formula  system  method  remark  net Pt atom uptake per ALD cycle at 400 °C [atoms/nm²]
Pt(acac)2-based thermal ALD of platinum on platinum (111) with N2H4 as the reactant gas  doses: 10 Pa for 2 s then 100 Pa for 10 s, with 5 s purges, acac: acetylacetonate  a mean-field microkinetic model on optB88-vdW//rev-vdW-DF2 (worse than guessing on published processes)  this model missed its lab check; the model has no sink for the precursor's carbon, so any that stays limits growth; unlimited, CVD-like growth from an endless supply of gas, with solid C favoured  4.4